Calculated properties

silicon (Fd3̄m), Cr_Si at the 90° Shockley partial, Burgers vector 1/6⟨112⟩, line along ⟨110⟩, glide plane (111), core structure: glide set, with the double-period reconstruction, one defect per 15.4 Å of line
functional: r2SCAN
nearest-neighbor distance of Cr at the dislocation core, charge state -1: 2.29 angstrom
Löwdin atomic charge of Cr at the dislocation core (defect charge state -1): 0.69 e
Hirshfeld moment on the Cr atom at the dislocation core (q = -1): 2.92 μB
separation between the most favourable binding site and the centre of the dislocation core in charge state -1: 0.1 angstrom
ΔV/V (Voronoi) of its most favorable site in the clean core (q = -1): 2.3 %